formula & system & theory & remark & shortest Si_ads–Ru_surf bond distance [angstrom] \\
\hline
SiH$_2$/H(1 ML, fcc)/Ru(0001) & coverage 0.99 × 10¹⁴ cm⁻², molecular state & vdW-DF2 & a bond of the surface opens & 2.42 \\